Simulation summary

Cu2GeTe2Se (Imm2)
functional: r2SCAN meta-GGA
volume: 25.0 Å³/atom

Cs3OI (Pm-3m)
functional: r2SCAN+rVV10
formation energy: -1.43 eV/atom

AgIn2SbTe2 (Cm, monoclinic)
functional: HSE06 hybrid DFT
calculated least direct gap: 0.65 eV

Ba3Ta4O12 (Im-3m, cubic)
functional: HSE06 hybrid DFT
density: 8.39 g/cm³
energy above competing phases: 46 meV/atom

Hf4TaN4 (I4/m), interstitial He
functional: r2SCAN meta-GGA
binding energy of one added He atom: -3.81 eV
volume that one added He atom takes up: 4.3 Å³
change of the cell's net moment with one He atom added: 0.00 μB

NbRu3 (P63/mmc, hexagonal)
functional: r2SCAN meta-GGA
formation energy: -0.14 eV/atom

YMoN2 (Pnma, orthorhombic), (112) surface plane
functional: r2SCAN meta-GGA
surface energy: 1.86 J/m2

LaMg2Si2 (P4/mmm, tetragonal), (111) surface plane
functional: r2SCAN meta-GGA
work function: 3.80 eV

FeCo4Al3 (P4/mmm)
functional: r2SCAN meta-GGA
volume: 11.4 Å³/atom

CdZnSi2As4 (I-4, tetragonal), (110) surface plane
functional: r2SCAN meta-GGA
surface energy: 0.68 J/m2

Co5Ni2 (C2/m, monoclinic)
functional: r2SCAN meta-GGA
density: 9.17 g/cm³
energy above competing phases: 24 meV/atom
cohesive energy: 4.70 eV/atom
states at Fermi level: 0.79 per eV per atom

wulfenite (PbMoO4) (I41/a, tetragonal)
functional: HSE06 hybrid DFT
calculated least direct gap: 3.76 eV

Nb6PtCu (Pm-3, cubic)
functional: r2SCAN meta-GGA
formation energy: -0.21 eV/atom

Bi16Ti15WO56 (P-1)
functional: r2SCAN meta-GGA
remark: the magnetic order is undecided
magnetic moment: 0.02 μB/atom

Mn2FeAl3 (P4/mmm, tetragonal)
functional: r2SCAN meta-GGA
bulk modulus: 119 GPa

ZnInSiAs3 (Cm)
functional: r2SCAN+rVV10
bulk modulus: 71 GPa